Simulation summary

- CoNiGeSi (Pmm2): LDA density of states within about 0.2 eV of the Fermi level 0.500 states/eV per atom, mean Fermi velocity 3.291 10⁵ m/s